Simulation summary

Task: estimate the DD-PBE0 on HSE06 geometries result for the Y–vacancy complex (Y<sub>Al</sub>–V<sub>N</sub>) in w-AlN (charge +2, spin 1/2, about Cs symmetry, nucleus: Al with 4 N at 1.86 to 1.91 Å, 2.92 Å from the atom with the most spin, mean of 2 alike) (remark: the isotropic part lacks core polarization).
Answer: isotropic hyperfine parameter a for ²⁷Al 8.65 MHz and axial part b of the aluminum-27 hyperfine interaction (A∥ = A<sub>iso</sub> + 2b) 0.69 MHz